First-principles data

formula; case; functional; remark; E_a relative to separately adsorbed reactants [eV]
the reaction MoH2Cp2* + H* → MoHCp2* + H2* on Mo(110) precovered with 11.4 H per nm²; 1.75 nm² cell; optB88-vdW//rev-vdW-DF2; "the same calculation in rev-vdW-DF2 missed its lab check on clean surfaces' barriers; an adsorbed state may be short-lived; the barrier may be far too high, as the path may not begin at the reactant's lowest pose"; 2.95
step in which adsorbed HCOOH and adsorbed Cl react to give adsorbed HCOO and adsorbed HCl on Ru(0001); -; r²SCAN+rVV10//rev-vdW-DF2; "the same calculation in rev-vdW-DF2 missed its lab check; the top lies below the separated reactants or products"; 0.93